Computed values

MFM capacitor at V = 0 (film: Pca21 Hf0.5Zr0.5O2 (001), both electrodes: Mo (110)), 8 cation planes thick, ordered alloy, bcc Mo strained to fit the film, abrupt single-domain model, polarization counted from cubic fluorite, with Sr in place of all the outermost cations and 1 O removed for each outermost cation at its top interface, polarized toward the top interface, planes counted from the interface that the polarization points away from; r²SCAN+rVV10 (remark: not checked against measurements; the film became distorted at an interface); LDOS at EF (cation plane 7) 0.0046 per eV per cation; LDOS at EF (cation plane 8) 0.053 per eV per cation